Computed values

1. ZnTe [F-43m], interstitial Al: DD-RSH-CAM (remark: this charge state isn't settled) shortest Al–Te separation, defect charge +3 2.61 Å, shortest Al–Zn separation, defect charge -1 2.52 Å